{"compound": "Ir3Pd", "space_group": "Pm-3m", "system": "on the lattice of Ni3Pd", "method": "DFT (PBEsol)", "remark": "doubtful", "⟨vF⟩ [10⁵ m/s]": 4.949}
{"compound": "AuCoMoRu", "space_group": "F-43m", "system": "at 2 GPa", "method": "DFT (PBE)", "⟨vF⟩ [10⁵ m/s]": 2.144, "degree of spin polarisation around EF [%]": -5.87, "largest single-site spin moment (m_max) [μB]": 1.549}
{"compound": "simple cubic As", "method": "DFT (PBE)", "⟨vF⟩ [10⁵ m/s]": 16.16}
{"compound": "BiZn2", "space_group": "P6/mmm", "method": "RPBE+SOC", "⟨vF⟩ [10⁵ m/s]": 9.101}
{"compound": "L10 NiCu", "space_group": "P4/mmm", "method": "DFT (PBEsol)", "⟨vF⟩ [10⁵ m/s]": 2.520}
{"compound": "CoFeSe2", "space_group": "P-4m2", "method": "DFT (PBE)", "⟨vF⟩ [10⁵ m/s]": 3.465}
{"compound": "Heusler Co2MnTi", "space_group": "Fm-3m", "method": "DFT (PBE)", "remark": "doubtful", "⟨vF⟩ [10⁵ m/s]": 2.852}
{"compound": "Ru", "space_group": "Fm-3m", "observed": "Ru (P63/mmc): shear modulus 172 GPa; Ru (hcp, P63/mmc): Young's modulus 414 GPa (293 K, static)", "method": "DFT (LDA)", "⟨vF⟩ [10⁵ m/s]": 7.173, "G_Hill [GPa]": 216.9, "VRH Young's modulus [GPa]": 541.4, "C11 [GPa]": 551.2, "C12 [GPa]": 261.9, "C44 [GPa]": 284.5}
{"compound": "CdSnTe2", "space_group": "P4mm", "method": "DFT (PBE)", "remark": "doubtful", "⟨vF⟩ [10⁵ m/s]": 4.434}
{"compound": "L12 Cu3Pd", "space_group": "Pm-3m", "system": "started as Pm-3m", "method": "DFT (LDA)", "remark": "doubtful", "⟨vF⟩ [10⁵ m/s]": 6.610}
{"compound": "gamma-Cu3Sn", "system": "at 3 GPa", "method": "DFT (PBE)", "⟨vF⟩ [10⁵ m/s]": 12.54, "relative enthalpy ΔH vs. the Pmmn polymorph [meV per atom]": 56.54}
{"compound": "CdCu", "space_group": "Pm-3m", "method": "DFT (PBEsol)", "remark": "doubtful", "⟨vF⟩ [10⁵ m/s]": 13.36}
{"compound": "NTa", "space_group": "P63/mmc", "system": "on the lattice of MoN", "method": "DFT (r2SCAN)", "remark": "doubtful", "⟨vF⟩ [10⁵ m/s]": 5.125}
{"compound": "Ni2SSe", "space_group": "P-6m2", "system": "+3.6% shear strain between [1-100] and [0001]", "method": "DFT (PBE)", "⟨vF⟩ [10⁵ m/s]": 3.667, "E_strain [meV per atom]": 0.029, "shearing stress [GPa]": 0.087}
{"compound": "BrZr", "space_group": "R-3m", "method": "optB88-vdW", "⟨vF⟩ [10⁵ m/s]": 1.564}
{"compound": "PW", "space_group": "P63mc", "method": "DFT (PBEsol)", "remark": "doubtful", "⟨vF⟩ [10⁵ m/s]": 4.466}
{"compound": "bcc Bi", "method": "DFT (PBE)", "remark": "doubtful", "⟨vF⟩ [10⁵ m/s]": 13.72}
{"compound": "AuSn2", "space_group": "Fm-3m", "method": "DFT (r2SCAN)", "remark": "doubtful", "⟨vF⟩ [10⁵ m/s]": 10.07}
{"compound": "Si2TiZr", "space_group": "Cmmm", "method": "DFT (PBE)", "remark": "doubtful", "⟨vF⟩ [10⁵ m/s]": 3.601}
{"compound": "HfN2Zr", "space_group": "P-6m2", "method": "DFT (PBEsol)", "remark": "doubtful", "⟨vF⟩ [10⁵ m/s]": 4.978}
{"compound": "SSeTi2", "space_group": "Imm2", "method": "DFT (PBE)", "⟨vF⟩ [10⁵ m/s]": 2.157}
{"compound": "CoMo", "space_group": "Pm-3m", "system": "on the lattice of WMo", "method": "revTPSS", "remark": "doubtful", "⟨vF⟩ [10⁵ m/s]": 4.034}
{"compound": "AlCo", "space_group": "R-3m", "system": "on the lattice of AgAl", "method": "DFT (PBE)", "remark": "doubtful", "⟨vF⟩ [10⁵ m/s]": 2.432}
{"compound": "CIn2O", "space_group": "P4/mmm", "method": "DFT (PBE)", "⟨vF⟩ [10⁵ m/s]": 7.899}